When tetragonal BeIn2Se4 in I-4 is calculated with r2SCAN+rVV10, the nearest neighbours (Be–Se) is 2.26 Å and the nearest neighbours (In–Se) is 2.60 Å.
When Rb3Ac3ZrO8 in R-3m is calculated with r²SCAN, the nearest neighbours (Zr–O) is 2.16 Å, the nearest neighbours (Ac–O) is 2.48 Å and the nearest neighbours (Rb–O) is 2.98 Å.
When tetragonal Pd2PoO4 in I41/a is calculated with r²SCAN, the nearest neighbours (Pd–O) is 2.03 Å and the nearest neighbours (Po–O) is 2.35 Å.
We ran r²SCAN on hexagonal Ta2MnAl3 in P63/mmc and found that its nearest neighbours (Al–Al) is 2.52 Å, its nearest neighbours (Mn–Al) is 2.52 Å and its nearest neighbours (Ta–Al) is 2.92 Å.
When tetragonal Sr3Ca in I4/mmm is calculated with r²SCAN, the nearest neighbours (Sr–Ca) is 4.22 Å and the nearest neighbours (Sr–Sr) is 4.22 Å.
When orthorhombic TmPdGa2 in Cmcm is calculated with r²SCAN, the nearest neighbours (Ga–Ga) is 2.57 Å, the nearest neighbours (Pd–Ga) is 2.62 Å and the nearest neighbours (Tm–Pd) is 2.88 Å.
We ran r²SCAN on orthorhombic Ba6Tl5 in Immm and found that its nearest neighbours (Ba–Tl) is 3.66 Å.
We ran r²SCAN on hexagonal Sc10RuPd3 in P63/mmc and found that its nearest neighbours (Sc–Ru) is 2.57 Å and its nearest neighbours (Sc–Pd) is 2.81 Å.
When Y3Ag2Au in P4/mmm is calculated with r²SCAN, the nearest neighbours (Y–Au) is 3.10 Å and the nearest neighbours (Y–Ag) is 3.13 Å.
We ran r²SCAN on orthorhombic Pb2YUO8 in Cmmm and found that its nearest neighbours (U–O) is 2.06 Å, its nearest neighbours (Pb–O) is 2.19 Å and its nearest neighbours (Y–O) is 2.23 Å.
When tetragonal Tl9CmTe6 in I4/m is calculated with r2SCAN+rVV10, the nearest neighbours (Cm–Te) is 3.13 Å and the nearest neighbours (Tl–Te) is 3.20 Å.
When Ni(N2H5)2(SO4)2 in P-1 is calculated with r2SCAN+U+rVV10, the nearest neighbours (N–H) is 1.02 Å, the nearest neighbours (S–O) is 1.47 Å and the nearest neighbours (Ni–O) is 2.07 Å.